Simulation summary

amorphous SiO2 with 4.1 OH per nm², reaction O-H* + HfCp(NMe2)3 → O-Hf(C5H5)(NMe2)2* + HNMe2 (HfCp(NMe2)3 = (cyclopentadienyl)tris(dimethylamido)hafnium) at a full inhibitor layer of butyltrihydroxysilane (bound by Si(nBu)(OH)3 + H* → SiC4H11O2* + H2O; 2.8 per nm²), less one molecule per cell,, 1.45 nm² cell, gas at 10 Pa
functional: transition-state theory on ωB97M-V//r²SCAN+rVV10
remark: not checked against measurements; one patch of a glass that a learned potential made; the slab has a lower form; with estimated vibrations
base-10 logarithm of the per-site net rate in s⁻¹ at 150 °C, assuming no competing reactions: 4.1
base-10 logarithm of the per-site net rate in s⁻¹ at 250 °C, assuming no competing reactions: 4.1
base-10 logarithm of the per-site net rate in s⁻¹ at 350 °C, assuming no competing reactions: 3.9